Computed values

Ca2Pb4S3Se3 (#10)
functional: DFT-PBEsol
electron effective mass: 0.20 electron masses